Ta3NbCo12 (Cmmm), neutral Ta vacancy (site 2 of 2), 32-atom cell by OFR2 => density of states within about 0.4 eV of the Fermi energy 0.968 states/eV per atom, spin polarization near EF -54.04 %, total magnetic moment per cell 18.78 μ_B, largest local magnetic moment (spin contribution) 1.209 μ_B
AuCu3-type YTl3 (Pm-3m), (111) surface, 5.4 Å film by DFT-LDA => E_vac − EF 3.88 eV